| Crystal | Symmetry | Functional | Mean distance from Sr to its 6 nearest neighbours [Å] |
|---|---|---|---|
| SrMgO4 | P21/c, #14 | PBEsol | 2.519 |
| Ba3SrSn4O8 | P1 | PBEsol | 2.704 |